First-principles data

AM05 predicts that the (010) surface of Ca3Pd2Sn3 (space group C2/m) (11.5 Å film) has a work function of 3.39 eV.

DFT (LDA) gives a sheet of ZrMoS2Te2 (space group Cm) (2 layers) (remark: doubtful) a work function of 5.89 eV.

DFT-r2SCAN gives a (100)-oriented film of Ta₂WMo₆ (thickness: approx. 12 Å, indexing: ordered cell) a work function of 3.94 eV.

DFT (LDA) gives a (11-20) film of AuBi2As (about 10 Å thick (on the ordered crystal's own axes), with Ag for the outermost Au) a work function of 4.32 eV.

MS-PBEl gives the (0 0 1) surface of V (vanadium) (space group Pm3̄n) (11.2-Å-thick slab) a work function of 4.18 eV. Experimentally, V (Im-3m) has a work function of 4.3 eV (bulk).

DFT-HSE06 gives the (1 0 0) surface of La₃IrAu (space group Cmcm) (8.3-Å-thick slab) a work function of 2.74 eV.

DFT-r2SCAN predicts that the (1 1 0) surface of Ta₅Rh (space group P4/mmm) (4.6-Å-thick slab) has a work function of 4.47 eV.

r2SCAN+SOC predicts that the (001) surface of La5RuTe4 (space group I4/m) (12.8 Å film) has a work function of 3.20 eV.

DFT-HSE06 gives the (110) surface of Ag3CuAl2 (space group P4mm) (6.4 Å film) a work function of 4.27 eV.

BEEF-vdW predicts that the (112̄0) surface of TiNiAl₂ (space group P3m1) (8.4-Å-thick slab) has a work function of 3.75 eV.

DFT-HSE06 predicts that the (0 1 0) surface of Ta₃W₂Mo₃ (space group Immm) (6.7-Å-thick slab) has a work function of 4.81 eV.

MVS gives the (112̄0) surface of TiPt₂Al₄ (space group R3̄m) (10.7-Å-thick slab) (remark: doubtful) a work function of 4.61 eV.

DFT (LDA) gives the (0 0 1) surface of RuN₂ (ruthenium dinitride) (space group Pnnm) (6.7-Å-thick slab) a work function of 4.39 eV.

r2SCAN+D3(BJ) predicts that a two-dimensional crystal of HfTi₂Te₆ (space group P3̄1m) (layer count 1) (remark: doubtful) has a work function of 4.88 eV.

BEEF-vdW predicts that the (0 0 1) surface of LaRuSn (space group C2/m) (19.9-Å-thick slab) has a work function of 3.03 eV.

DFT-r2SCAN gives the (1 0 0) surface of Ti₂Ag₃ (space group P4/nmm) (5.0-Å-thick slab) (remark: doubtful) a work function of 3.68 eV.

r2SCAN+D3(BJ) predicts that the (101̄0) surface of Ti₆Bi₂P (space group P6̄2m) (12.5-Å-thick slab) has a work function of 3.97 eV.

DFT-r2SCAN predicts that the (110) surface of Ca4AgCuN2 (space group Amm2) (5.7 Å film) has a work function of 2.95 eV.

PBEsol+SOC gives the (1 0 0) surface of HoRu₂Si₂ (space group I4/mmm) (4.1-Å-thick slab) a work function of 4.36 eV.

DFT-HSE06 predicts that the (112̄0) surface of SrMgPdAg (space group R3m) (9.2-Å-thick slab) has a work function of 3.36 eV.

DFT-HSE06 gives the (0 1 0) surface of CoCu₄Al₅ (space group C2/m) (8.0-Å-thick slab) a work function of 4.70 eV.

DFT (LDA) predicts that the (001) surface of TiVSi4 (space group C2/m) (14.2 Å film) has a work function of 4.54 eV.

DFT-r2SCAN gives the (1 0 0) surface of Cr₅Al (space group Cmmm) (8.2-Å-thick slab) (remark: doubtful) a work function of 4.64 eV.

DFT-r2SCAN predicts that the (1 0 1) surface of ScSnTe (space group P4/nmm) (11.1-Å-thick slab) (remark: doubtful) has a work function of 4.75 eV.